TiVFe (space group Cmcm) by r²SCAN → Ti 3d projected DOS at the Fermi level (states/eV per Ti atom) 0.49, V 3d projected DOS at the Fermi level (states/eV per V atom) 0.59, Fe 3d projected DOS at the Fermi level (states/eV per Fe atom) 0.38
Y2Ni4GeSb3 (space group P-4m2) by r²SCAN → Y 4d projected DOS at the Fermi level (states/eV per Y atom) 0.44, Ni 3d projected DOS at the Fermi level (states/eV per Ni atom) 0.51, Ge 4s projected DOS at the Fermi level (states/eV per Ge atom) 0.13, Ge 4p projected DOS at the Fermi level (states/eV per Ge atom) 0.24, Sb 5s projected DOS at the Fermi level (states/eV per Sb atom) 0.044, Sb 5p projected DOS at the Fermi level (states/eV per Sb atom) 0.27
SrPt4Sb6 (strontium platinum antimonide) (space group C2/c) by r²SCAN → Sr 4d projected DOS at the Fermi level (states/eV per Sr atom) 0.001, Pt 5d projected DOS at the Fermi level (states/eV per Pt atom) 0.004, Sb 5s projected DOS at the Fermi level (states/eV per Sb atom) 0.001, Sb 5p projected DOS at the Fermi level (states/eV per Sb atom) 0.011
intermetallic MgZr5Co6 (space group Immm) by r²SCAN → Zr 4d projected DOS at the Fermi level (states/eV per Zr atom) 0.44, Co 3d projected DOS at the Fermi level (states/eV per Co atom) 0.16
MnZn2 (space group P6/mmm) by r²SCAN → Mn 3d projected DOS at the Fermi level (states/eV per Mn atom) 0.46, Zn 3d projected DOS at the Fermi level (states/eV per Zn atom) 0.007
intermetallic Sc3ZrRu4 (space group R-3m) by r²SCAN → Sc 3d projected DOS at the Fermi level (states/eV per Sc atom) 0.43, Zr 4d projected DOS at the Fermi level (states/eV per Zr atom) 0.46, Ru 4d projected DOS at the Fermi level (states/eV per Ru atom) 0.46
La2FeIrSi4 (lanthanum iron iridium silicide) (space group Amm2) by r²SCAN → La 5d projected DOS at the Fermi level (states/eV per La atom) 0.51, La 4f projected DOS at the Fermi level (states/eV per La atom) 0.084, Fe 3d projected DOS at the Fermi level (states/eV per Fe atom) 0.97, Ir 5d projected DOS at the Fermi level (states/eV per Ir atom) 0.32, Si 3p projected DOS at the Fermi level (states/eV per Si atom) 0.17
SrPdP (strontium palladium phosphide) (space group P213) by r²SCAN → Sr 4d projected DOS at the Fermi level (states/eV per Sr atom) 0.16, Pd 4d projected DOS at the Fermi level (states/eV per Pd atom) 0.16, P 3p projected DOS at the Fermi level (states/eV per P atom) 0.21
intermetallic LaNi4Pd (space group Cmmm) by r²SCAN → La 5d projected DOS at the Fermi level (states/eV per La atom) 0.26, La 4f projected DOS at the Fermi level (states/eV per La atom) 0.043, Ni 3d projected DOS at the Fermi level (states/eV per Ni atom) 0.86, Pd 4d projected DOS at the Fermi level (states/eV per Pd atom) 0.24
intermetallic Mg2Rh (space group P-62m) by r²SCAN → Rh 4d projected DOS at the Fermi level (states/eV per Rh atom) 0.31
Sc5Bi2Sb2 (scandium bismuth antimonide) (space group Cmce) by r²SCAN → Sc 3d projected DOS at the Fermi level (states/eV per Sc atom) 0.67, Bi 6s projected DOS at the Fermi level (states/eV per Bi atom) 0.004, Bi 6p projected DOS at the Fermi level (states/eV per Bi atom) 0.049, Sb 5s projected DOS at the Fermi level (states/eV per Sb atom) 0.005, Sb 5p projected DOS at the Fermi level (states/eV per Sb atom) 0.061
RbLiMn2I8 (space group P-3) by r2SCAN+U+rVV10 → Mn 3d projected DOS at the Fermi level (states/eV per Mn atom) 0.23, I 5p projected DOS at the Fermi level (states/eV per I atom) 0.84